DFT results

DFT (r2SCAN) predicts that ordered Hf₀.₇₅Ti₀.₂₅TaSi (space group Amm2) has a N(E) within ~0.4 eV of EF of 0.459 states/eV per atom.
OFR2 predicts that the yttrium tantalum bismuth oxide YTaBi₂O₈ (space group Cmmm) has a N(E) within ~0.4 eV of EF of 0.215 states/eV per atom.